DFT results

## orthorhombic SnSi2 (space group F222, No. 22), Si-site As (As_Si) (next to 4 Si), under +1.6% of biaxial strain in the (110) plane, 1 in 20
GGA-PBEsol results
calculated HOMO-LUMO gap: 0.000 eV